LiYRuH6 (space group F-43m) by r²SCAN → optical dielectric constant 5.11, lowest Γ-point optical vibrational wavenumber 180 1/cm, highest optical phonon frequency for q → 0 including the nonanalytic term 1924 1/cm, mean polar phonon frequency 185 1/cm
bismuth tantalum sulfide (BiTaS2) (space group P63/mmc, no. 194) by r²SCAN → formation energy -0.9 eV/atom
Ga9As7S2Cl2 (space group Imm2), temperature: 300, bands: hse06, carriers: electrons, doping: 19 by strained cells' stresses (r2SCAN+rVV10) → longitudinal elastic modulus (AMSET input) 68 GPa
yttrium palladium borocarbide (space group I4/mmm, no. 139) by PBE → net spin moment 0.0 μB/atom
sodium tantalate (space group R-3c, no. 167) by r2SCAN+rVV10 → highest hole effective mass in any crystal direction 3.918 m₀, splitting between the top two valence bands at the VBM 0.11 eV, n-type Fermi surface complexity factor Nv*K* 12.5
silver magnesium fluoride (AgMgF3) (space group R-3c, no. 167) by HSE06 → computed Eg^dir 4.72 eV
ordered Na0.5Li0.5N3 (space group P-1, no. 2) by r2SCAN+rVV10 → net spin moment 0.0 μB/atom
indium tin fluoride (InSnF3) (space group R3m, no. 160) by r²SCAN → net spin moment 0.0 μB/atom